DFT results

Compound  Space group  System  Theory  Result
Re1 S6 Se2 V3  P3m1, #156  -  vdW-DF-cx  electronic density of states near the Fermi level (within about 0.4 eV) 0.654 states/eV per atom; spin polarization P close to the Fermi level -5.19 %; highest spin magnetic moment among all atomic sites 0.684 μB
ZrV$_2$H$_4$  I4$_1$/a  -  DFT-PBE  electronic density of states near the Fermi level (within about 0.4 eV) 0.513 states/eV per atom
ordered W$_{0.5}$Mo$_{0.5}$N  C2/m  under uniaxial strain of +1.6% in the [010] direction  DFT-PBEsol  electronic density of states near the Fermi level (within about 0.4 eV) 0.445 states/eV per atom; strain energy E$_s$ 3.985 meV atom⁻¹; σ$_{uniaxial}$ (tensile > 0) 8.168 GPa
Hf$_3$Ti$_3$Al$_6$C$_{10}$  P$\bar{3}$m1  -  AM05  electronic density of states near the Fermi level (within about 0.4 eV) 0.119 states/eV per atom
TiV2NbS8  Cmm2  -  BLYP  electronic density of states near the Fermi level (within about 0.4 eV) 0.633 states/eV per atom
α-Ti$_3$C$_2$Al  -  -  DFT-r2SCAN  electronic density of states near the Fermi level (within about 0.4 eV) 0.292 states/eV per atom
TaWMo$_2$Si$_8$  Pmmm  -  LDA (VWN)  electronic density of states near the Fermi level (within about 0.4 eV) 0.222 states/eV per atom
Ru$_4$IrCu$_3$Al$_6$  Amm2  applied [001]–[010] shear of +1.5%  DFT-PBEsol  electronic density of states near the Fermi level (within about 0.4 eV) 0.500 states/eV per atom; strain energy E$_s$ 0.526 meV atom⁻¹; shearing stress (τ) 0.859 GPa
CaMgCo$_2$Al$_8$  Cmmm  -  DFT-PBE  electronic density of states near the Fermi level (within about 0.4 eV) 0.294 states/eV per atom
CaMnSO$_2$  P4/mmm  pressurized to 4 GPa  revTPSS  electronic density of states near the Fermi level (within about 0.4 eV) 0.231 states/eV per atom; highest spin magnetic moment among all atomic sites 2.376 μB
MnFeCoPd  Pmm2  in the unit cell of MnFeCoNi  vdW-DF2  electronic density of states near the Fermi level (within about 0.4 eV) 1.046 states/eV per atom; highest spin magnetic moment among all atomic sites 2.369 μB
Fe$_{13}$Co$_3$  P4/mmm  -  DFT-r2SCAN  electronic density of states near the Fermi level (within about 0.4 eV) 0.494 states/eV per atom; spin polarization P close to the Fermi level -46.57 %; highest spin magnetic moment among all atomic sites 2.772 μB